formula & system & functional & σ$_{nn}$(ε = 18%) [GPa] & σ$_{nn}$(ε = 21%) [GPa] & σ$_{nn}$(ε = 24%) [GPa] & σ$_{nn}$(ε = 25.5%) [GPa] & σ$_{nn}$(ε = 26.25%) [GPa] \\
\hline
substitutional tungsten impurity at the Σ5 (210)[001] symmetric tilt grain boundary in face-centered cubic copper & GB doped with 1 W per 0.14 nm², tension along z (GB normal) at 0 K, ε$_{xx}$ = ε$_{yy}$ = 0, 30-site bicrystal, min. width 3.6 Å, inter-GB distance 12 Å, ε$_{zz}$ referred to the undoped bicrystal length, σ$_{zz}$ > 0 for tension & DFT-r2SCAN & 20.8 & 21.7 & 22.1 & 22.1 & 22.0 \\